GaAs (F-43m, cubic), ordered alloy with Al substituting for 1 of 4 Ga atoms, cell formula Ga$_3$AlAs$_4$, SG P-43m, charge 0, shear plane (111), shear direction [11-2], other σ$_{ij}$ = 0; r²SCAN; shear-induced dilatation at 42% shear strain: -5.2 %; shear-induced dilatation at 45.5% shear strain: -6.2 %; shear-induced dilatation at 49% shear strain: -7.6 %
hexagonal AlN (P6$_3$mc, hexagonal), B4 structure, uniaxial strain ε$_{zz}$ with z ⊥ (11-20), ε$_{xx}$ = ε$_{yy}$ = 0; r²SCAN; volume change at 18% tensile strain: 18.0 %; volume change at 21% tensile strain: 21.0 %
cubic Cu (Fm-3m, cubic), [110] compression with full transverse and shear relaxation; r²SCAN; relative volume change at 0.8% compressive strain: -0.3 %; relative volume change at 2% compressive strain: -0.7 %; relative volume change at 4% compressive strain: -1.5 %; relative volume change at 6% compressive strain: -2.4 %
Si (Fd-3m, cubic), ordered alloy with C substituting for 1 of 8 Si atoms, cell formula Si$_7$C, SG P-43m, charge 0, shear plane (111), shear direction [11-2], other σ$_{ij}$ = 0; r²SCAN; shear-induced dilatation at 21% shear strain: -1.8 %; shear-induced dilatation at 24.5% shear strain: -2.4 %; shear-induced dilatation at 26.5% shear strain: -2.8 %; shear-induced dilatation at 28% shear strain: -3.2 %; shear-induced dilatation at 31.5% shear strain: -4.2 %